Simulation summary

[DFT-r2SCAN] HfTiNb [P-3m1]: states at Fermi level with spin-orbit coupling = 0.98 per eV per atom, cohesive energy with spin-orbit coupling = 5.62 eV/atom